Simulation summary

aminated m-HfO₂(001) with 3.8 bridging NH₂/nm² and 3.8 bridging OH/nm², Mo atom (in ClMoO2; bonded to 2 O and Cl, and to 2 O and N of the surface) of the adsorbed product of the step N-H* + MoO2Cl2 → N-MoO2Cl* + HCl, at a coverage of 0.95/nm² by r2SCAN+rVV10 (remark: the surface is metastable, as it has a lower form; the product may have lower forms) => Mo-O bond length (min) 1.68 angstrom, longest Mo–O bond length 1.79 angstrom, r(Mo-Cl) 2.36 angstrom, d_min(Mo_ads–O_surf) 2.00 angstrom, maximum Mo–O bond distance to the substrate 2.44 angstrom, molybdenum–nitrogen bond distance to the surface 2.06 angstrom